Calculated properties

formula; space group; system; method; work function [eV]
tetragonal Y3ZrZn4; P4/mmm, tetragonal; (0 0 1) surface plane, outermost layer Y, subsurface Zn, Y, Zn and Zr; r2SCAN; 3.21
rhombohedral Sc4Zn2InGa; R-3m, rhombohedral; (0001) surface plane, outermost layer a half layer of In, subsurface Sc; r2SCAN; 4.16
tetragonal La3Cu4P4O2; I4/mmm, tetragonal; (1 0 7) surface plane, outermost layer Cu, subsurface O; r2SCAN; 4.03
rhombohedral Y2CoRu3; R-3m, rhombohedral; (0001) surface plane, outermost layer Y, subsurface 3 Ru; r2SCAN; 2.01
tetragonal Mo2B; I4/mcm; (001) surface, ending in 2 Mo over B; r2SCAN; 4.92
lacunar spinel GaTi4S8; -; (1 1 0) surface plane, outermost layer S (out of TiS), subsurface a half layer of S, Ti (out of TiS), GaTi2S4, TiS, 2 S, TiS and GaTi2S4; r2SCAN; 5.04
MgAl7; Fm-3m; (111) surface, ending in MgAl3 over 4 Al; r2SCAN; 3.83
LaPd2Ga3; P6/mmm; (10-11) surface, ending in half a plane of Ga over Pd; r2SCAN; 4.10